ZrSiC2 (P3m1), +1.6% biaxial strain in the (0001) plane, other dimensions held | r2SCAN | hole effective mass (harmonic mean over directions): 1.440 m_0 | energy difference ΔE with respect to the unstrained lattice: 7.825 meV atom⁻¹ | direction-averaged in-plane stress σ$_{ip}$ (positive for tension): 5.679 GPa
TaSbO$_{5}$ (I4mm, No. 107) | WC (remark: doubtful) | hole effective mass (harmonic mean over directions): 1.515 m_0
Al4PSb3 (Amm2) | PBEsol+D3 (remark: doubtful: the gap is so narrow that the bands may be inverted) | hole effective mass (harmonic mean over directions): 0.173 m_0
LiSiNO (Pca21), -3.6% uniaxial strain along [010] | r2SCAN+D3(BJ)-ATM | hole effective mass (harmonic mean over directions): 2.243 m_0 | energy difference ΔE with respect to the unstrained lattice: 6.666 meV atom⁻¹ | applied uniaxial stress (σ > 0 for tension): -6.314 GPa